First-principles data

formula & system & theory & remark & shortest Sn-N bond distance [Å] & largest bonded Sn–N distance [Å] & shortest Sn–O_surf bond distance [Å] & length of the longest bond from tin to surface oxygen [Å] & height h above the top non-H atom of the adsorbate-free slab [Å] \\
\hline
hydroxylated ($\bar{1}$11) facet of m-HfO$_{2}$ bearing 2.3 terminal and 2.3 bridging OH groups plus 2.3 adsorbed H$_{2}$O per nm² & Sn atom (in C6H18N3Sn; bonded to 3 N, and to 3 O of the surface) of the adsorbed product of the step O-H* + Sn(NMe2)4 → O-Sn(NMe2)3* + HNMe2, surface concentration Γ = 0.76 nm⁻² & r2SCAN+rVV10 & the product may have lower forms & 2.07 & 2.21 & 2.12 & 2.29 & 0.6 \\